First-principles data

Compound & Space group & Functional & Result \\
\hline
GaMg6Ge2 & #71 & DFT-r2SCAN & stiffness matrix element C44 39.4 GPa; stiffness matrix element C55 39.4 GPa; stiffness matrix element C66 41.4 GPa \\
Sn2Au2Mg2Ba & #166 & DFT-r2SCAN & stiffness matrix element C11 122 GPa; stiffness matrix element C12 36.4 GPa; stiffness matrix element C13 26.0 GPa; stiffness matrix element C33 79.5 GPa; stiffness matrix element C44 20.2 GPa; stiffness matrix element C14 18.4 GPa \\
BiSn2Mg8 & #12 & DFT-r2SCAN & stiffness matrix element C46 -0.7 GPa \\
C2H3KN4O4 & #14 & r²SCAN+rVV10 & stiffness matrix element C11 66.7 GPa; stiffness matrix element C12 15.7 GPa; stiffness matrix element C13 18.2 GPa; stiffness matrix element C22 28.5 GPa; stiffness matrix element C23 18.1 GPa; stiffness matrix element C33 28.7 GPa \\